wurtzite AlN (space group P63mc), Mn_Al, charge +1, spin 3/2, about Cs symmetry, nucleus: Al with 4 N at 1.87 to 1.94 Å, 3.11 Å from the atom with the most spin, mean of 2 alike / r²SCAN on HSE06 geometries (remark: the isotropic part lacks core polarization) / isotropic ²⁷Al hyperfine coupling a: 6.88 MHz / axial ²⁷Al hyperfine coupling b (A∥ = a + 2b): 0.94 MHz